First-principles data

formula; space group; case; functional; remark; result
a-GaZnO (Ga:Zn = 1:1); -; "O atom (bonded to 2 Ga and 2 Zn; 2.70 Å from the defect) at an O vacancy holding one H (charge -1; as H on metal; the missing O was bonded to 2 Ga and 1 Zn; nearest metals Ga at 1.2 Å, Ga at 1.8 Å, Zn at 2.1 Å, Ga at 3.4 Å and Ga at 3.7 Å)"; r2SCAN; "not checked against measurements; a learned potential made the glass; metals trap two of the electrons; without the cell's charged background, about 0.2 eV higher per unit of positive charge; with the core hole its sign may differ"; "initial-state O 1s binding-energy shift (relative to its element's mean in the defect-free film) 0.27 eV; initial-state O 1s binding-energy shift (relative to the same atom without the defect) 0.23 eV"
the reaction Al(C2H5)(Cp)* → Al(C2H5)* + (Cp)* on Al-terminated NiAl(100); -; -; harmonic transition-state theory on r2SCAN+rVV10//rev-vdW-DF2; the same calculation in rev-vdW-DF2 missed its lab check on barriers; log10 of the backward rate constant in s⁻¹ (300 °C, per site at unit coverages) -1.1
sulfur at the Σ11 [1-10](113) symmetrical tilt grain boundary in body-centered cubic molybdenum; -; interstitial, 1.01 solute atoms per nm²; r2SCAN + Landauer transport; "this method missed its lab check on pure metals' clean boundaries; may not be converged"; "specific resistance added to the clean boundary's -0.010 fΩ m²; specific resistance 0.848 fΩ m²; mean electron reflection probability 50.9 %; Landauer conductance per area 0.5996 ×10¹⁵ S/m²"
gas-phase dissociative electron attachment e⁻ + CrO2(OH)(OtBu) → CrO2(OtBu)⁻ + OH; -; -; ωB97M-V//ωB97X-D3(BJ); "not checked against measurements; the double hybrid and the other functionals disagree"; thermochemical threshold energy at 0 K 0.50 eV
single O atom adsorbed on Ru(10-10); -; -; RPBE; "not checked against measurements; the program warned about an electronic state; the slab's magnetism may be an artefact"; adsorption energy from the free atom (negative if bound) -5.300 eV
reaction SiH4* → SiH3* + H* on Si-terminated PtSi(011) (axes b < a < c) precovered with 3.8 CH3 per nm²; -; 1.58 nm² cell; harmonic transition-state theory on r2SCAN+rVV10//rev-vdW-DF2; the same calculation in rev-vdW-DF2 missed its lab check on clean surfaces' barriers; "log10 of the forward rate constant in s⁻¹ (200 °C) 7.0; log10 of the forward rate constant in s⁻¹ (300 °C) 7.8; log10 of the forward rate constant in s⁻¹ (400 °C) 8.3; log10 of the backward rate constant in s⁻¹ (300 °C, per site at unit coverages) -4.2; log10 of the reaction probability per collision from the gas (300 °C, if the layer doesn't block it) -3.8"
monoclinic HfO2; -; Mg_Hf–Ti_Hf pair, net spin 1 μB at charge -1 and 0 μB at charge -2; r2SCAN; "one charge is never the lowest (negative U); the host also self-traps holes; from an extrapolated curve; such barriers missed their lab check, and real ones can be far lower"; "classical capture barrier from the configuration-coordinate curves (hole capture at charge -2) 0.07 eV; Marcus capture barrier (hole capture at charge -2) 0.09 eV"
reaction Al(CH3CH(CH2)CH3)3* → Al(CH3CH(CH2)CH3)2* + CH3CH(CH2)CH3* on Al/Cu-terminated η2-CuAl(001) (axes b < c < a); -; -; optB88-vdW//rev-vdW-DF2; "this method puts whole depositions too far uphill; a pose with a barely broken bond is lower"; reaction energy (each species adsorbed separately) -0.51 eV
gaseous Mo(OSi(CH3)(OSiH3)2)(OH)Cl4; -; -; ωB97X-D3(BJ); -; dipole moment 1.34 D
bixbyite In2O3; Ia-3; Sc on In's site, C2-symmetric In site, charge +2; PBEsol (partly with r2SCAN force constants) + T-matrix; "not checked against measurements; the defect's scattering is probably a little low; a charged defect's resonance can depend on the cell's size"; lowest resonant phonon-scattering frequency (sharp or broad, from the scattering phase shifts) 4.3 THz
BaF2; Fm-3m; cleavage on the (100) plane, fluorite-type structure, a cut that shares one atomic plane's atoms between the two sides, with F outermost on both sides; r2SCAN; this cut was chosen for its relaxed work, and a flat one may break fewer bonds; "traction (at a rigid opening of 1.05 Å) 11.0 GPa; traction (at a rigid opening of 1.4 Å) 8.35 GPa; traction (at a rigid opening of 1.9 Å) 4.83 GPa; traction (at a rigid opening of 2.6 Å) 1.98 GPa; traction (at a rigid opening of 3.6 Å) 0.53 GPa"
Si2N2O; -; recoiling N atom, sinoite structure, axes c < b < a, bonded to 3 Si, 200-atom cell at 0 K, kicked about 3° off [100], 59° from pointing at a bonded neighbour, on a line that passes 1.1 Å from the O atom 2.5 Å ahead, one trajectory after a recoil of 18.8 eV; HSE06 on r2SCAN geometries; not checked against measurements; potential energy over the perfect crystal's (at the trajectory's highest frame) 15.39 eV
amorphous In-Ga oxide (In:Ga = 1:5); -; "O atom (bonded to 3 Ga; 2.57 Å from the defect) at an O vacancy holding two H (charge 0; as two H on metals; the missing O was bonded to 3 Ga; nearest metals Ga at 2.0 Å, Ga at 2.1 Å, Ga at 2.5 Å, Ga at 3.4 Å and In at 3.5 Å)"; HSE06 on r2SCAN geometries; "such values missed their lab check; a learned potential made the glass"; quadrupole coupling C_Q of ¹⁷O 5.69 MHz
substitutional Nb at a top-layer Al site of the Al-terminated θ-CuAl2(001) surface; -; Nb relaxes off the site; RPBE on rescaled rev-vdW-DF2 geometries; the same calculation in rev-vdW-DF2 missed its lab check on pure metals; "substitution energy (Nb taken from solid Nb, Al returned to solid Al) 0.70 eV; segregation energy (from the like site 4.7 Å deep, negative if this site is favored) 0.49 eV"
pre-reactive complex for the oxidative addition reaction CoCl2 + SiH2Cl2 → Co(SiH2Cl)Cl3 in the gas phase; -; quartet; PW6B95-D3(BJ)//ωB97X-D3(BJ); not checked against measurements; enthalpy at 298 K relative to the separated reactants -38.9 kJ/mol
a single O adatom on monolayer MoTe2; -; -; r2SCAN+rVV10; not checked against measurements; adsorption energy from the free atom (negative if bound) -2.740 eV